First-principles data

## tBuNH2 adsorbed on amorphous Al2O3 with 7.2 OH per nm², adsorbed without dissociation, 0.90/nm²
rev-vdW-DF2//r2SCAN+rVV10 results
remark: not checked against measurements; one small patch, and a learned potential made the glass; the surface is metastable, as it has a lower form
adsorption energy (negative if bound): -1.34 eV

## XeF2 on a β-Si3N4(0001) substrate with OH and NH areal densities of 6.0 and 6.0 nm⁻², respectively, adsorbed without dissociation, 0.67/nm²
ωB97M-V//r2SCAN+rVV10 results
remark: not checked against measurements; the surface is metastable, as it has a lower form; at best metastable, as a reacted form is lower in r2SCAN+rVV10
adsorption energy (negative if bound): -0.49 eV